Calculated properties

r2SCAN-D4//rev-vdW-DF2 predicts that the sublimation In2(C4H7O3)2(Me)4(s) → In2(C4H7O3)2(Me)4(g) (C4H7O3 has SMILES COC(=O)C(C)[O-]) (molecular crystal, space group P21) (remark: the same calculation in rev-vdW-DF2 missed its lab check on differences between like compounds) has a static sublimation energy without vibrational contributions of 130.1 kJ/mol, a sublimation enthalpy ΔH_sub at 298 K of 123.0 kJ/mol and a D4 contribution to ΔE_sub (static) of 74.6 kJ/mol.